Computed values

Within r²SCAN, harmonic, tetragonal intermetallic ScCdIn2 (space group P4/mmm) is found to have a lowest zone-centre optical mode frequency calculated with r2SCAN (negative if imaginary) of 84 1/cm, a highest zone-centre mode frequency from r²SCAN, neglecting LO–TO splitting of 204 1/cm, a lowest cell-doubling phonon frequency (r2SCAN, negative if imaginary) of 54 1/cm, a largest-magnitude imaginary frequency in the r2SCAN phonon spectrum (shown as negative, 0 if none) of 0 1/cm, a max. phonon freq. (r2SCAN) of 217 1/cm and a r²SCAN mean phonon frequency of 119 1/cm.

pyrite-type ZnSe2 (space group Pa-3) (element: Zn) was studied in r²SCAN, harmonic, where its lowest zone-centre optical mode frequency calculated with r2SCAN (negative if imaginary) equals 58 1/cm, its highest zone-centre mode frequency from r²SCAN, neglecting LO–TO splitting equals 274 1/cm, its lowest cell-doubling phonon frequency (r2SCAN, negative if imaginary) equals 53 1/cm, its largest-magnitude imaginary frequency in the r2SCAN phonon spectrum (shown as negative, 0 if none) equals 0 1/cm, its max. phonon freq. (r2SCAN) equals 274 1/cm and its r²SCAN mean phonon frequency equals 134 1/cm.

Within r²SCAN, harmonic, orthorhombic CaCuGe2 (calcium copper germanide) (space group Cmcm) is found to have a lowest zone-centre optical mode frequency calculated with r2SCAN (negative if imaginary) of 17 1/cm, a highest zone-centre mode frequency from r²SCAN, neglecting LO–TO splitting of 279 1/cm, a lowest cell-doubling phonon frequency (r2SCAN, negative if imaginary) of -31 1/cm, a largest-magnitude imaginary frequency in the r2SCAN phonon spectrum (shown as negative, 0 if none) of -31 1/cm and a max. phonon freq. (r2SCAN) of 279 1/cm.

tetragonal CaCd2BeO4 (calcium cadmium beryllium oxide) (space group I-42m) was studied in r²SCAN, harmonic, where its lowest zone-centre optical mode frequency calculated with r2SCAN (negative if imaginary) equals 111 1/cm, its highest zone-centre mode frequency from r²SCAN, neglecting LO–TO splitting equals 628 1/cm, its lowest cell-doubling phonon frequency (r2SCAN, negative if imaginary) equals -26 1/cm, its largest-magnitude imaginary frequency in the r2SCAN phonon spectrum (shown as negative, 0 if none) equals -26 1/cm and its max. phonon freq. (r2SCAN) equals 730 1/cm.

cubic intermetallic TiCu4Ag (space group F-43m) was studied in r²SCAN, harmonic, where its lowest zone-centre optical mode frequency calculated with r2SCAN (negative if imaginary) equals 97 1/cm, its highest zone-centre mode frequency from r²SCAN, neglecting LO–TO splitting equals 357 1/cm, its lowest cell-doubling phonon frequency (r2SCAN, negative if imaginary) equals 81 1/cm, its largest-magnitude imaginary frequency in the r2SCAN phonon spectrum (shown as negative, 0 if none) equals 0 1/cm, its max. phonon freq. (r2SCAN) equals 357 1/cm and its r²SCAN mean phonon frequency equals 166 1/cm.

Ba2PdZn (space group Amm2) was studied in r²SCAN+rVV10, harmonic, where its lowest zone-centre optical mode frequency calculated with r2SCAN (negative if imaginary) equals 54 1/cm, its highest zone-centre mode frequency from r²SCAN, neglecting LO–TO splitting equals 152 1/cm, its lowest cell-doubling phonon frequency (r2SCAN, negative if imaginary) equals 28 1/cm, its r2SCAN+vdW most imaginary phonon frequency (negative, or 0 if there are no imaginary modes) equals 0 1/cm, its max. phonon freq. (r2SCAN) equals 154 1/cm and its r²SCAN mean phonon frequency equals 80 1/cm.

monoclinic intermetallic Ca2Pd2In (space group C2/c) was studied in r²SCAN, harmonic, where its lowest zone-centre optical mode frequency calculated with r2SCAN (negative if imaginary) equals 71 1/cm, its highest zone-centre mode frequency from r²SCAN, neglecting LO–TO splitting equals 199 1/cm, its lowest cell-doubling phonon frequency (r2SCAN, negative if imaginary) equals 41 1/cm, its largest-magnitude imaginary frequency in the r2SCAN phonon spectrum (shown as negative, 0 if none) equals 0 1/cm, its max. phonon freq. (r2SCAN) equals 206 1/cm and its r²SCAN mean phonon frequency equals 126 1/cm.

Within r²SCAN, harmonic, orthorhombic LaTiN2 (lanthanum titanium nitride) (space group Pmmn) is found to have a lowest zone-centre optical mode frequency calculated with r2SCAN (negative if imaginary) of 93 1/cm, a highest zone-centre mode frequency from r²SCAN, neglecting LO–TO splitting of 622 1/cm, a lowest cell-doubling phonon frequency (r2SCAN, negative if imaginary) of 55 1/cm, a largest-magnitude imaginary frequency in the r2SCAN phonon spectrum (shown as negative, 0 if none) of 0 1/cm, a max. phonon freq. (r2SCAN) of 677 1/cm and a r²SCAN mean phonon frequency of 314 1/cm.